Calculated properties

Q: What does RPBE//rev-vdW-DF2 give for the reaction SiN(CH3)2* + H* → HN(CH3)2* + Si* on Ru/Si-terminated CsCl-type RuSi(110) (remark: not checked against measurements)?
A: The reaction energy for separately adsorbed reactants and products is 0.84 eV.

Task: estimate the optB88-vdW//rev-vdW-DF2 result for the reaction cyclo[C(CH2CH2)CHCHCHCHCH]* + O* → cyclo[C(CHCH2)CHCHCHCHCH]* + OH* on Ru(10-15) (remark: not checked against measurements).
Answer: reaction energy for separately adsorbed reactants and products -0.28 eV

Q: What does r²SCAN+rVV10//rev-vdW-DF2 give for the reaction tmeda* → CH3N(CH2)CH2CH2N(CH3)CH3* + H* on Al/Co-terminated CoAl(110) (tmeda: tetramethylethylenediamine) (remark: not checked against measurements; the slab's lower magnetic state isn't used)?
A: The reaction energy for separately adsorbed reactants and products is -0.71 eV.

Task: estimate the rev-vdW-DF2 result for the surface reaction Al(CH3)Cl2_ads → Al(CH3)Cl_ads + Cl_ads on Al3Sc(111), Al/Sc termination (remark: this method puts whole depositions too far uphill).
Answer: reaction energy for separately adsorbed reactants and products -0.22 eV

Q: What does r²SCAN+rVV10//rev-vdW-DF2 give for the reaction CH2NH* → CH2* + NH* on Sc/Si-terminated ScSi(010) (axes c < a < b) (remark: not checked against measurements; the program warned about an electronic state)?
A: The reaction energy for separately adsorbed reactants and products is 0.00 eV.

Task: estimate the RPBE//r²SCAN+rVV10 result for the reaction SbCl3(g) → SbCl2* + Cl* (dissociative adsorption) at two neighbouring rebonded atoms at a step's foot (bare Si and bare Si) on stepped silicon (001)-(2×1) surface, rebonded SB edge structure, all other surface sites capped by H (A = 4.73 nm² per surface cell) (remark: not checked against measurements).
Answer: reaction energy with the separated reactants as the zero of energy, to the product -1.95 eV

Q: What does r²SCAN+rVV10 give for the reaction Ta-O + HF → Ta-F + H-O of one molecule with one Ta-O bond in amorphous Ta2O5 (mean over 3 typical bonds) (remark: this method missed its lab check on reaction energies; a learned potential made the glass; the search is unsure in glasses with a metal; many such bonds gave no path; at some sites the attacked bond doesn't fully break)?
A: The ΔE_r with respect to the isolated gas molecule and the empty glass host (exothermic if < 0) is 0.23 eV.

Q: What does optB88-vdW//rev-vdW-DF2 give for the surface reaction NH2_ads + O_ads → NH_ads + OH_ads on Al-terminated RuAl(100) (remark: not checked against measurements)?
A: The reaction energy for separately adsorbed reactants and products is 0.65 eV.

Q: What does RPBE//rev-vdW-DF2 give for Ta(NH2)F4* dissociation to Ta(NH2)F3* + F* over ε-TaN(10-11) with N termination (remark: this method puts whole depositions too far uphill)?
A: The reaction energy for separately adsorbed reactants and products is -0.99 eV.

Task: estimate the r²SCAN+rVV10//rev-vdW-DF2 result for SiClOCH(CH3)2* → SiOCH(CH3)2* + Cl* on the Si-terminated C54-TiSi2(111) surface (remark: not checked against measurements).
Answer: reaction energy for separately adsorbed reactants and products 0.34 eV

Q: What does rev-vdW-DF2//r²SCAN+rVV10 give for the reaction N-H* + AlHMe2 → N-AlMe2* + H2 (AlHMe2 = hydridodimethylaluminium) on amorphous Si3N4 surface with 4.3 NH2 nm⁻² and 4.3 NH nm⁻² (A = 1.16 nm² per cell) (remark: not checked against measurements; its edge-sharing tetrahedra may be unusually reactive; one patch of a glass that a learned potential made; the gaseous product is hardly bound there; the slab has a lower form)?
A: The final-state energy with products adsorbed, relative to reactants at infinite separation is -1.12 eV.

Q: What does optB88-vdW//rev-vdW-DF2 give for the elementary step MoNF* → MoF* + N* over Mo/N-terminated β-Mo2N(001) (remark: this method puts whole depositions too far uphill)?
A: The reaction energy for separately adsorbed reactants and products is 0.27 eV.

Task: estimate the RPBE//rev-vdW-DF2 result for CH3NH2* → CH3NH* + H* on Ir(111) (remark: not checked against measurements).
Answer: reaction energy for separately adsorbed reactants and products 0.44 eV

Task: estimate the optB88-vdW//rev-vdW-DF2 result for the dissociation of adsorbed CO2 into adsorbed CO and O on O-precovered Mo(110) (10.7 O atoms per nm²) (in-plane cell area 1.12 nm²) (remark: not checked against measurements; the layer has a lower arrangement that the search missed).
Answer: reaction energy for separately adsorbed reactants and products -1.89 eV

Task: estimate the RPBE//rev-vdW-DF2 result for the reaction Al(N(CH3)2)2(Me-amd)* → Al(N(CH3)2)(Me-amd)* + N(CH3)2* on Al/Rh-terminated RhAl(110) (Me-amd: N,N'-dimethylacetamidinate) (remark: this method puts whole depositions too far uphill).
Answer: reaction energy for separately adsorbed reactants and products -0.64 eV

Q: What does r²SCAN+rVV10 give for the reaction MoCl5 → MoCl4* + Cl* at a full inhibitor layer of 3-hexyne (bound by hexyne + H* → C6H11*; 2.7 per nm²) on amorphous TiO2 with 4.1×10¹⁴ OH/cm² (A = 1.46 nm² per cell) (remark: not checked against measurements; one patch of a glass that a learned potential made)?
A: The final-state energy with products adsorbed, relative to reactants at infinite separation is -0.72 eV.